DFT results

| Compound | Case | Theory | Remark | Result |
|---|---|---|---|---|
| clean copper (111) surface | reaction tBuCOOH → O2CtBu* + H* (by O-H scission; tBuCOOH = pivalic acid), A = 0.88 nm² per cell | optB88-vdW//r2SCAN+rVV10 | r2SCAN+rVV10 missed its lab check on barriers | ETS − EIS, with the adsorbed state as initial state (IS) 0.75 eV; ETS relative to the separated reactants 0.05 eV |
| clean Ge(001)-2×1 whose outermost atomic layer is Si | reaction SiH2Cl2(g) → SiH2Cl* + Cl* (dissociative adsorption; the two halves go to the two atoms of one dimer) at whichever two nearby dimer atoms give the lowest path (bare Si and bare Si), A = 2.56 nm² per surface cell | RPBE//r2SCAN+rVV10 | r2SCAN+rVV10 missed its lab check on barriers | surface reaction barrier from the adsorbed reactant, E_act 0.04 eV; ETS relative to separated reactants 0.20 eV; reverse activation energy 1.72 eV; overall activation energy, largest rise from any state to a later one 0.20 eV |
| Si(100)-(2×1), with one H on each dimer atom | etch step (*Ge)2(*GeH)SiF + HF(g) → (*Ge)2SiF2 + *GeH2 (HF breaking the Si-Ge dimer bond; Ge in place of three of the site's Si neighbours), 1.18 nm² cell | HSE06-D3(BJ)//r2SCAN+rVV10 | r2SCAN+rVV10 missed its lab check on barriers | forward activation barrier starting from the adsorbed reactant 1.43 eV; transition state energy with respect to the separated reactants 1.17 eV; reverse activation energy 2.42 eV |
| bare W(110) | reaction CF3COOH → C2OF3* + O* + H* (in which further bonds part too), 1.13 nm² cell | RPBE//r2SCAN+rVV10 | r2SCAN+rVV10 missed its lab check on barriers | ETS − EIS, with the adsorbed state as initial state (IS) 0.62 eV; ETS relative to the separated reactants -0.25 eV |